{"compound": "wurtzite gallium(III) arsenide", "space_group": "P6_3mc, hexagonal", "system": "substitutional Ti on the Ga site, substitution level 1/24", "method": "RS-DDH", "calculated gap between filled and empty levels [eV]": 1.055, "net spin moment of the cell [μB]": 1, "largest spin moment on one atom [μB]": 0.831}
{"compound": "scandium digermanide(001) slab", "space_group": "Cmcm, orthorhombic", "system": "3.8 Å thick film", "method": "HISS", "remark": "doubtful: it includes the strain energy of another functional's geometry", "surface energy [J/m²]": 0.95}
{"compound": "Y3Sc5N8", "space_group": "C2/m, monoclinic", "system": "substitutional C on the N site (site 1 of 4), substitution level 1/16", "method": "DFT (PBEsol)", "substitution energy [eV]": 4.08}
{"compound": "FePd8Ni2", "space_group": "C2/m, monoclinic", "method": "DFT (PBEsol)", "density of states within about 0.4 eV of the Fermi level [states/eV per atom]": 1.217, "spin polarisation near the Fermi level [%]": -41.30, "largest spin moment on one atom [μB]": 3.299}
{"compound": "AuCu3Zn4", "space_group": "P4/mmm, tetragonal", "system": "substitutional In on the Zn site, substitution level 1/16", "method": "EV93", "density of states within about 0.4 eV of the Fermi level [states/eV per atom]": 0.245}
{"compound": "Ca2Ag6Zn(0001) slab", "space_group": "P-3m1, trigonal", "system": "12.1 Å thick film", "method": "hybrid DFT (HSE06)", "remark": "doubtful: it includes the strain energy of another functional's geometry", "surface energy [J/m²]": 0.60}
{"compound": "CoNi3B4", "space_group": "Pm, monoclinic", "method": "optPBE-vdW", "formation energy [eV per atom]": -0.23}
{"compound": "Fe4Co3Pd", "space_group": "I4_1/amd, tetragonal", "method": "DFT (r2SCAN)", "remark": "without LO-TO splitting", "highest zone-center phonon frequency [cm⁻¹]": 289}